crystal, system, theory, remark, result
amorphous In-Ga-Zn oxide (In:Ga:Zn = 5:1:6), "O atom (neighbours Zn at 1.87 Å (which has 4 O), In at 2.03 Å (5 O), In at 2.14 Å (6 O); 2.9 Å from the defect) at an O vacancy (charge +2; the missing O was bonded to 2 In and 1 Ga; nearest metals In at 2.2 Å, Ga at 2.5 Å, Zn at 3.2 Å, Zn at 3.3 Å and In at 3.3 Å), 1 eV broadening, energy scale calibrated to ZnO's measured peak", LAK with a full core hole on r²SCAN geometries, not checked against measurements; a learned potential made the glass; includes a lasting rearrangement of the glass, "O K-edge XANES peak height (absolute cross section, peak 1 of 4) 0.88 Mb; cross section at the 2nd of 4 maxima in the O K-edge NEXAFS 0.61 Mb; absolute height of the 3rd of 4 oxygen K-edge absorption peaks 0.40 Mb; maximum cross-section of the 4th of 4 peaks in the O K-edge absorption spectrum 0.50 Mb"
non-crystalline InGaZnO4, "O atom (neighbours Zn at 1.92 Å (which has 4 O), In at 2.00 Å (4 O), In at 2.07 Å (6 O)), defect-free, quenched sample 8, 1 eV broadening, energy scale calibrated to ZnO's measured peak", r²SCAN with half a core hole, not checked against measurements; a learned potential made the glass, "O K-edge XANES peak height (absolute cross section, peak 1 of 4) 0.86 Mb; cross section at the 2nd of 4 maxima in the O K-edge NEXAFS 0.84 Mb; absolute height of the 3rd of 4 oxygen K-edge absorption peaks 0.82 Mb; maximum cross-section of the 4th of 4 peaks in the O K-edge absorption spectrum 0.54 Mb"
a-InGaZnO (In:Ga:Zn = 4:1:1), "O atom (neighbours In at 2.09 Å (which has 5 O), In at 2.18 Å (5 O), In at 2.27 Å (5 O), In at 2.41 Å (5 O); 2.61 Å from the defect) at an O vacancy (charge 0; the missing O was bonded to 2 In and 1 Ga; nearest metals In at 1.6 Å, In at 1.8 Å, Ga at 2.8 Å, In at 3.2 Å and In at 3.9 Å), 1 eV broadening, energy scale calibrated to ZnO's measured peak", LAK with a full core hole on r²SCAN geometries, not checked against measurements; a learned potential made the glass; includes a lasting rearrangement of the glass, "O K-edge XANES peak height (absolute cross section, peak 1 of 4) 1.08 Mb; cross section at the 2nd of 4 maxima in the O K-edge NEXAFS 0.85 Mb; absolute height of the 3rd of 4 oxygen K-edge absorption peaks 0.35 Mb; maximum cross-section of the 4th of 4 peaks in the O K-edge absorption spectrum 0.45 Mb"
a-InGaZnO (In:Ga:Zn = 2:1:1), "O atom (neighbours In at 2.07 Å (which has 6 O), In at 2.09 Å (6 O), In at 2.11 Å (6 O)), defect-free, quenched sample 3, 1 eV broadening, energy scale calibrated to ZnO's measured peak", r²SCAN with half a core hole, not checked against measurements; a learned potential made the glass, "O K-edge XANES peak height (absolute cross section, peak 1 of 2) 0.96 Mb; cross section at the 2nd of 2 maxima in the O K-edge NEXAFS 1.03 Mb"